First-principles data

At the r2SCAN+rVV10 level, a single H₂ molecule on a pristine free-standing 1H-MoS₂ monolayer (in its physisorption well) shows a computed band gap at Γ for a periodic sheet of 81 atoms of 1.78 eV. According to HSE06-D3(BJ) on r2SCAN+rVV10 geometries, 1H-WS₂ monolayer (free-standing) with two nearest-possible S vacancies on opposite faces, plus one Si atom (where it lands) (remark: bonds of the sheet break open) has a computed band gap at Γ for a periodic sheet of 79 atoms of 1.72 eV.